* calcite CaCO3 in R-3c: GGA-PBE directionally averaged hole effective mass (harmonic mean) 2.667 m0
* NaH2N in I-4: GGA-PBEsol (remark: doubtful) directionally averaged hole effective mass (harmonic mean) 4.320 m0
* GaSc5N6 in C2/m: GGA-PBE directionally averaged hole effective mass (harmonic mean) 0.418 m0
* Al2LuLaO6 in I-42m, +2% (001) biaxial strain: r²SCAN (remark: doubtful) directionally averaged hole effective mass (harmonic mean) 1.323 m0
* matlockite-type BaFI: GGA-PBEsol (remark: doubtful) directionally averaged hole effective mass (harmonic mean) 0.855 m0
* InGa2N3 in I-4m2, -2% uniaxial strain along [001]: GGA-PBE directionally averaged hole effective mass (harmonic mean) 0.184 m0, total energy per atom referenced to zero strain 2.164 meV atom⁻¹, tension-positive uniaxial stress -2.397 GPa
* gahnite (Al2ZnO4), +2.4% biaxial (001) strain at constant perpendicular cell length: r²SCAN (remark: doubtful) directionally averaged hole effective mass (harmonic mean) 0.929 m0
* Zn2As2O7 in C2/m: GGA-PBEsol directionally averaged hole effective mass (harmonic mean) 1.764 m0
* Al4Se3S in P3m1: PBE+D3(BJ) directionally averaged hole effective mass (harmonic mean) 0.463 m0, arithmetic mean of the Voigt and Reuss shear moduli 18.71 GPa, Young's modulus E in the Hill approximation 46.86 GPa, elastic constant C11 96.95 GPa, elastic constant C12 25.91 GPa
* Ti3SrBa2O9 in P-3m1: vdW-DF-C09 directionally averaged hole effective mass (harmonic mean) 1.112 m0
* cubic double perovskite BiBa2SbO6, -2% axial strain in the [111] direction: GGA-PBE directionally averaged hole effective mass (harmonic mean) 0.690 m0, total energy per atom referenced to zero strain 2.794 meV atom⁻¹, tension-positive uniaxial stress -2.697 GPa
* Sn2HfSiO8 in C2/m: r²SCAN directionally averaged hole effective mass (harmonic mean) 1.691 m0